Within r2SCAN+rVV10, magnesium telluride in #166 (at T = 600 K) is found to have a 50% thermal conductivity accumulation frequency of 33 cm^-1 and a 90% thermal conductivity accumulation frequency of 75 cm^-1. Within r2SCAN+rVV10, W3MoTe6Se2 in P-6m2 (at 300 K) is found to have a 50% thermal conductivity accumulation frequency of 54 cm^-1 and a 90% thermal conductivity accumulation frequency of 93 cm^-1. Within r2SCAN+U, Ca2MgFe(CO3)4 in P-1 (at 600 K) is found to have a 50% thermal conductivity accumulation frequency of 76 cm^-1 and a 90% thermal conductivity accumulation frequency of 222 cm^-1. Within r2SCAN+rVV10, TlNdSe<sub>2</sub> in #166 (at T = 300 K) is found to have a 50% thermal conductivity accumulation frequency of 36 cm^-1 and a 90% thermal conductivity accumulation frequency of 141 cm^-1. Mn<sub>3</sub>PdO<sub>8</sub> in #166 (at T = 300 K) was studied in r2SCAN+U+rVV10, where its 50% thermal conductivity accumulation frequency equals 110 cm^-1 and its 90% thermal conductivity accumulation frequency equals 231 cm^-1. HgBeSe<sub>2</sub> in #122 (at T = 300 K) was studied in DFT (r2SCAN), where its 50% thermal conductivity accumulation frequency equals 22 cm^-1 and its 90% thermal conductivity accumulation frequency equals 119 cm^-1. Within DFT (r2SCAN), PdSb<sub>2</sub>O<sub>6</sub> in #136 (at T = 300 K) is found to have a 50% thermal conductivity accumulation frequency of 88 cm^-1 and a 90% thermal conductivity accumulation frequency of 189 cm^-1. Within DFT (r2SCAN), MgZn<sub>2</sub>S<sub>3</sub> in #36 (at T = 300 K) is found to have a 50% thermal conductivity accumulation frequency of 45 cm^-1 and a 90% thermal conductivity accumulation frequency of 101 cm^-1. SrCd<sub>2</sub>Sb<sub>2</sub> in #164 (at T = 300 K) was studied in r2SCAN+rVV10, where its 50% thermal conductivity accumulation frequency equals 30 cm^-1 and its 90% thermal conductivity accumulation frequency equals 66 cm^-1. CuMg<sub>2</sub>AlSe<sub>4</sub> in #121 (at T = 300 K) was studied in DFT (r2SCAN), where its 50% thermal conductivity accumulation frequency equals 37 cm^-1 and its 90% thermal conductivity accumulation frequency equals 99 cm^-1. ZnIn<sub>2</sub>Te<sub>2</sub>Se<sub>2</sub> in #1 (at T = 600 K) was studied in r2SCAN+rVV10, where its 50% thermal conductivity accumulation frequency equals 29 cm^-1 and its 90% thermal conductivity accumulation frequency equals 56 cm^-1. Sr2Mg2P3 in C2/m (at 600 K) was studied in DFT (r2SCAN), where its 50% thermal conductivity accumulation frequency equals 51 cm^-1 and its 90% thermal conductivity accumulation frequency equals 164 cm^-1. Within DFT (r2SCAN), NaSr<sub>2</sub>IO<sub>6</sub> in #14 (at T = 600 K) is found to have a 50% thermal conductivity accumulation frequency of 49 cm^-1 and a 90% thermal conductivity accumulation frequency of 166 cm^-1. Na<sub>3</sub>GaB<sub>4</sub>O<sub>9</sub> in #11 (at T = 300 K) was studied in DFT (r2SCAN), where its 50% thermal conductivity accumulation frequency equals 58 cm^-1 and its 90% thermal conductivity accumulation frequency equals 129 cm^-1. Ca3Ru2O7 in Cmc21 (at 300 K) was studied in DFT (r2SCAN), where its 50% thermal conductivity accumulation frequency equals 71 cm^-1 and its 90% thermal conductivity accumulation frequency equals 195 cm^-1. LiCaVF<sub>6</sub> in #149 (at T = 300 K) was studied in r2SCAN+U, where its 50% thermal conductivity accumulation frequency equals 68 cm^-1 and its 90% thermal conductivity accumulation frequency equals 200 cm^-1. Within r2SCAN+rVV10, Cs<sub>3</sub>AlTe<sub>3</sub> in #14 (at T = 300 K) is found to have a 50% thermal conductivity accumulation frequency of 16 cm^-1 and a 90% thermal conductivity accumulation frequency of 66 cm^-1. La3FeAlS7 in P63 (at 300 K) was studied in DFT (r2SCAN), where its 50% thermal conductivity accumulation frequency equals 33 cm^-1 and its 90% thermal conductivity accumulation frequency equals 114 cm^-1. Y<sub>6</sub>RhO<sub>12</sub> in #148 (at T = 600 K) was studied in DFT (r2SCAN), where its 50% thermal conductivity accumulation frequency equals 66 cm^-1 and its 90% thermal conductivity accumulation frequency equals 202 cm^-1. Within DFT (r2SCAN), Sr<sub>4</sub>MgFe<sub>2</sub>O<sub>6</sub>S<sub>2</sub> in #115 (at T = 600 K) is found to have a 50% thermal conductivity accumulation frequency of 69 cm^-1 and a 90% thermal conductivity accumulation frequency of 323 cm^-1. Cu2HgSnTe2S2 in Fmm2 (at 300 K) was studied in r2SCAN+rVV10, where its 50% thermal conductivity accumulation frequency equals 27 cm^-1 and its 90% thermal conductivity accumulation frequency equals 90 cm^-1. Within r2SCAN+rVV10, Ca<sub>2</sub>GeS<sub>4</sub> in #62 (at T = 300 K) is found to have a 50% thermal conductivity accumulation frequency of 46 cm^-1 and a 90% thermal conductivity accumulation frequency of 122 cm^-1. Within DFT (r2SCAN), Ba<sub>2</sub>GeS<sub>3</sub>F<sub>2</sub> in #62 (at T = 300 K) is found to have a 50% thermal conductivity accumulation frequency of 40 cm^-1 and a 90% thermal conductivity accumulation frequency of 106 cm^-1. Ba<sub>2</sub>Ag(PO<sub>4</sub>)<sub>2</sub> in #12 (at T = 300 K) was studied in DFT (r2SCAN), where its 50% thermal conductivity accumulation frequency equals 44 cm^-1 and its 90% thermal conductivity accumulation frequency equals 118 cm^-1. Within DFT (r2SCAN), lutetium orthoniobate in #13 (at T = 300 K) is found to have a 50% thermal conductivity accumulation frequency of 67 cm^-1 and a 90% thermal conductivity accumulation frequency of 303 cm^-1. Within r2SCAN+U, ZnNiScO<sub>4</sub> in #15 (at T = 300 K) is found to have a 50% thermal conductivity accumulation frequency of 66 cm^-1 and a 90% thermal conductivity accumulation frequency of 188 cm^-1. Within DFT (r2SCAN), Ba<sub>6</sub>Lu<sub>2</sub>W<sub>3</sub>O<sub>18</sub> in #166 (at T = 600 K) is found to have a 50% thermal conductivity accumulation frequency of 54 cm^-1 and a 90% thermal conductivity accumulation frequency of 296 cm^-1. Within DFT (r2SCAN), BiCu<sub>2</sub>O<sub>2</sub>(PO<sub>4</sub>) in #62 (at T = 600 K) is found to have a 50% thermal conductivity accumulation frequency of 64 cm^-1 and a 90% thermal conductivity accumulation frequency of 452 cm^-1. Within DFT (r2SCAN), NiFeSe<sub>4</sub> in #14 (at T = 600 K) is found to have a 50% thermal conductivity accumulation frequency of 91 cm^-1 and a 90% thermal conductivity accumulation frequency of 161 cm^-1. rutile-type iridium(IV) oxide (at T = 300 K) was studied in DFT (r2SCAN), where its 50% thermal conductivity accumulation frequency equals 131 cm^-1 and its 90% thermal conductivity accumulation frequency equals 236 cm^-1. Within DFT (r2SCAN), MgAuF<sub>5</sub> in #2 (at T = 300 K) is found to have a 50% thermal conductivity accumulation frequency of 55 cm^-1 and a 90% thermal conductivity accumulation frequency of 320 cm^-1. PdTi2S6 in P-1 (at 300 K) was studied in r2SCAN+rVV10, where its 50% thermal conductivity accumulation frequency equals 64 cm^-1 and its 90% thermal conductivity accumulation frequency equals 201 cm^-1.